{"compound": "Ir3Pt", "space_group": "P4/mmm", "system": "Pd_{Pt} defect, substituted fraction x = 1/8", "method": "HSE06 hybrid DFT", "remark": "doubtful: it includes the strain energy of another functional's geometry", "energy of substitution [eV]": 0.16}
{"compound": "Nb3V8Al", "space_group": "P3m1", "system": "W_{V} defect (site 2 of 4), substituted fraction x = 1/24", "method": "r²SCAN+SOC", "remark": "doubtful: it includes the strain energy of another functional's geometry", "energy of substitution [eV]": 0.09}
{"compound": "K3Ir2O6", "space_group": "R-3", "system": "Ba_{K} defect, substituted fraction x = 1/12", "method": "r²SCAN+D3(BJ)-ATM", "remark": "doubtful: it includes the strain energy of another functional's geometry", "energy of substitution [eV]": -2.86}
{"compound": "InGaP2", "space_group": "P-4m2", "system": "Sn substituting for Ga (site 3 of 3), 1 in 8", "method": "DFT-LDA", "remark": "doubtful: it includes the strain energy of another functional's geometry", "energy of substitution [eV]": 1.50}
{"compound": "AuAg2Sn", "space_group": "I-4m2", "system": "In_{Ag} defect (site 1 of 2), substituted fraction x = 1/16", "method": "HSE06 hybrid DFT", "remark": "doubtful", "energy of substitution [eV]": 0.70}
{"compound": "delafossite CuAlO2", "space_group": "R-3m", "system": "Rh substituting for Al, 1 in 7", "method": "OFR2", "remark": "doubtful: it includes the strain energy of another functional's geometry", "energy of substitution [eV]": 5.47}
{"compound": "NbTi2SnS8", "space_group": "C2", "system": "In_{Ti} defect (site 1 of 2), substituted fraction x = 1/8", "method": "r2SCAN meta-GGA", "remark": "doubtful: it includes the strain energy of another functional's geometry", "energy of substitution [eV]": 2.82}
{"compound": "ordered In0.4Al0.6P", "space_group": "Cm", "system": "Ga_{Al} defect (site 2 of 3), substituted fraction x = 1/9", "method": "PET-OMAD-S (machine-learned potential)", "energy of substitution [eV]": 0.37}
{"compound": "MgPt3O6", "space_group": "Cmmm", "system": "Sc_{Mg} defect, substituted fraction x = 1/4", "method": "DFT (PBEsol)", "energy of substitution [eV]": -1.75}
{"compound": "ordered ZnGe0.5Si0.5P2", "space_group": "I-4", "system": "Sn_{Si} defect, substituted fraction x = 1/4", "method": "DFT (PBEsol)", "energy of substitution [eV]": 0.71}
{"compound": "MgO2", "space_group": "Pa-3", "system": "Ta_{Mg} defect, substituted fraction x = 1/8", "method": "LAK", "remark": "doubtful: it includes the strain energy of another functional's geometry", "energy of substitution [eV]": -1.75}
{"compound": "Mg3V2O8", "space_group": "Cmce", "system": "Nb_{V} defect, substituted fraction x = 1/4", "method": "DFT (PBEsol)", "energy of substitution [eV]": -0.66}
{"compound": "Sb2Se2Te", "space_group": "R-3m", "system": "Ru substituting for Sb, 1 in 14", "method": "DFT-LDA", "remark": "doubtful: it includes the strain energy of another functional's geometry", "energy of substitution [eV]": 0.47}
{"compound": "SrMgZn", "space_group": "P-6m2", "system": "Cu_{Zn} defect, substituted fraction x = 1/12", "method": "r2SCAN meta-GGA", "remark": "doubtful", "energy of substitution [eV]": 0.53}
{"compound": "Mg5Pd4Sn", "space_group": "P4/mmm", "system": "Ca_{Mg} defect (site 3 of 3), substituted fraction x = 1/20", "method": "DFT (PBEsol)", "energy of substitution [eV]": -0.19}
{"compound": "BaTi2Nb2O6", "space_group": "Cmmm", "system": "N_{O} defect (6-fold site), substituted fraction x = 1/18", "method": "DFT (PBEsol)", "energy of substitution [eV]": 3.33}
{"compound": "CaMnC2O6", "space_group": "R-3", "system": "Bi_{Mn} defect, substituted fraction x = 1/4", "method": "HSE06 hybrid DFT", "remark": "doubtful: it includes the strain energy of another functional's geometry", "energy of substitution [eV]": 5.01}
{"compound": "Ba3Pd2Zn4", "space_group": "C2/m", "system": "Li_{Zn} defect (next to 1 Pd and 2 Zn), substituted fraction x = 1/12", "method": "BLYP", "remark": "doubtful: it includes the strain energy of another functional's geometry", "energy of substitution [eV]": 0.30}
{"compound": "Mg3BN3", "space_group": "P4/mmm", "system": "In_{Mg} defect (4-fold site), substituted fraction x = 1/24", "method": "HSE06 hybrid DFT", "energy of substitution [eV]": 2.81}
{"compound": "CdI2-type SiS2", "space_group": "P-3m1", "system": "Rh_{Si} defect, substituted fraction x = 1/9", "method": "r2SCAN meta-GGA", "remark": "doubtful: it includes the strain energy of another functional's geometry", "energy of substitution [eV]": 0.44}
{"compound": "delafossite AgInO2", "space_group": "R-3m", "system": "Ti_{In} defect, substituted fraction x = 1/7", "method": "DFT-LDA", "remark": "doubtful: it includes the strain energy of another functional's geometry", "energy of substitution [eV]": -3.36}
{"compound": "ordered Zr0.5Ti1.5Mn", "space_group": "P4/mmm", "system": "Fe_{Mn} defect, substituted fraction x = 1/8", "method": "DFT (PBEsol)", "energy of substitution [eV]": -0.38}
{"compound": "Ni2AuSn4", "space_group": "R-3m", "system": "Zn_{Ni} defect, substituted fraction x = 1/8", "method": "AM05", "remark": "doubtful: it includes the strain energy of another functional's geometry", "energy of substitution [eV]": 1.02}
{"compound": "VMoC", "space_group": "Pca2_1", "system": "S_{C} defect, substituted fraction x = 1/8", "method": "PET-MAD-S 1.6 (machine-learned potential)", "energy of substitution [eV]": 0.89}
{"compound": "In4Al3P4As3", "space_group": "Cm", "system": "Si_{As} defect (site 2 of 3), substituted fraction x = 1/9", "method": "r²SCAN+SOC", "remark": "doubtful: it includes the strain energy of another functional's geometry", "energy of substitution [eV]": 1.86}
{"compound": "Y3Ag2Al", "space_group": "P4/mmm", "system": "Zn_{Ag} defect, substituted fraction x = 1/8", "method": "MACE-MPA-0 (machine-learned potential)", "energy of substitution [eV]": -0.03}
{"compound": "HfRuGa5", "space_group": "P4/mmm", "system": "W_{Hf} defect, substituted fraction x = 1/4", "method": "HSE06 hybrid DFT", "energy of substitution [eV]": 3.06}
{"compound": "ordered Ge2.5Si4.5C", "space_group": "Pm", "system": "Al_{Si} defect (site 4 of 9), substituted fraction x = 1/18", "method": "PET-OMAD-S (machine-learned potential)", "energy of substitution [eV]": 0.85}
{"compound": "wurtzite-derived Zn2PN3", "system": "Se_{P} defect, substituted fraction x = 1/6", "method": "optPBE-vdW", "remark": "doubtful: it includes the strain energy of another functional's geometry", "energy of substitution [eV]": 5.76}
{"compound": "Ga4Al2N5P", "space_group": "R3", "system": "As substituting for N (site 3 of 3), 1 in 10", "method": "PBEsol+D3(BJ)", "remark": "doubtful: it includes the strain energy of another functional's geometry", "energy of substitution [eV]": 2.60}
{"compound": "InVO4-V", "system": "C_{O} defect (4-fold site), substituted fraction x = 1/32", "method": "r2SCAN meta-GGA", "energy of substitution [eV]": 6.08}
{"compound": "IrNi2AgO6", "space_group": "R3", "system": "Se_{O} defect (4-fold site), substituted fraction x = 1/24", "method": "DFT (PBEsol)", "remark": "doubtful", "energy of substitution [eV]": 1.70}